First-principles data

Calculations on Ag2MgTe2 (silver magnesium telluride) [No. 164] with r2SCAN+rVV10 yield an Eb (hydrogenic donor) of 7.7 meV, a donor Bohr radius of 43.6 Å and a static relative permittivity εr screening a point charge of 21.2.
With DFT-HSE06, we obtain for Cd2TeSe [I-42d] a heat of formation of -0.7 eV atom⁻¹.